GaN with dual cation substitution by Mg (16.7%) and Ti (16.7%) in the layered-hexagonal (h-BN-type) phase, layers held planar, clamped to the wurtzite phase's (0001) plane at -2% biaxial strain, one quasi-random Ga32Mg8Ti8N48 cell
functional: HSE06 on r2SCAN+rVV10 geometries
remark: not checked against measurements
ΔE relative to the wurtzite film: 497.8 meV per formula unit

AlN with dual cation substitution by Ca (16.7%) and Zr (16.7%) in the layered-hexagonal (h-BN-type) phase, layers held planar, clamped to the wurtzite phase's (0001) plane at +2% biaxial strain, one quasi-random Al32Ca8Zr8N48 cell
functional: r2SCAN+rVV10
remark: not checked against measurements
ΔE relative to the wurtzite film: 198.0 meV per formula unit

AlN with dual cation substitution by Mg (16.7%) and Hf (16.7%) in the layered-hexagonal (h-BN-type) phase, layers held planar, clamped to the wurtzite phase's (0001) plane at +3% biaxial strain, one quasi-random Al32Mg8Hf8N48 cell
functional: LDA
remark: not checked against measurements
ΔE relative to the wurtzite film: 52.8 meV per formula unit

GaN with dual cation substitution by Mg (16.7%) and Hf (16.7%) in the layered-hexagonal (h-BN-type) phase, layers held planar, clamped to the wurtzite phase's (0001) plane at -2% biaxial strain, one quasi-random Ga32Mg8Hf8N48 cell
functional: PBEsol
remark: not checked against measurements
ΔE relative to the wurtzite film: 438.7 meV per formula unit

AlN with dual cation substitution by Ca (8.33%) and Zr (8.33%) in the layered-hexagonal (h-BN-type) phase, layers held planar, clamped to the wurtzite phase's (0001) plane at 0% biaxial strain, one quasi-random Al40Ca4Zr4N48 cell
functional: HSE06 on r2SCAN+rVV10 geometries
remark: not checked against measurements
ΔE relative to the wurtzite film: 357.5 meV per formula unit

layered hexagonal (held flat) AlN with Zr on 6.25% of the cation sites and compensating vacancies on 2.08% of the cation sites, clamped to the wurtzite phase's (0001) plane at -3% biaxial strain, one quasi-random Al44Zr3N48 cell
functional: LDA
remark: not checked against measurements
ΔE relative to the wurtzite film: 524.6 meV per formula unit